Formula, Space group, System, Functional, Remark, Result
h-BN, P63/mmc, "complex formed by antisite boron on the nitrogen sublattice and antisite nitrogen on the boron sublattice (BN–NB), defect charge 0, lattice constants taken from experiment", DFT-r2SCAN, such values missed their lab check, "N 1s initial-state CLS (binding-energy scale, perfect-crystal reference) of one atom at a distance of 0.5 Å from the defect centre 1.23 eV; N 1s initial-state CLS (binding-energy scale, perfect-crystal reference) of one atom at a distance of 2.0 Å from the defect centre 1.22 eV; N 1s binding energy shift from the defect-free crystal in the initial-state approximation, for one atom 2.4 Å from the defect centre (lower value of 2 site types at this distance) -0.55 eV; initial-state N 1s core-level binding energy shift relative to the pristine crystal for an atom 2.4 Å from the defect center (higher value of 2 inequivalent site types at that distance) -0.20 eV; N 1s initial-state CLS (binding-energy scale, perfect-crystal reference) of one atom at a distance of 2.5 Å from the defect centre 0.62 eV; N 1s initial-state CLS (binding-energy scale, perfect-crystal reference) of one atom at a distance of 3.0 Å from the defect centre 0.19 eV"
wurtzite AlN, -, "complex formed by a hafnium substitutional on aluminum and a hydrogen interstitial defect (Hf_Al–H_i), defect charge of 0", DFT-r2SCAN, such values missed their lab check, "mean initial-state N 1s binding energy shift of 2 atoms at 4.1 Å from the defect centre, relative to the pristine crystal -0.15 eV"